First-principles data

According to r2SCAN, the (001) surface of LaZn4 (Cmcm) (ending in half a plane of Zn over LaZn2) has an E_vac − EF of 3.78 eV.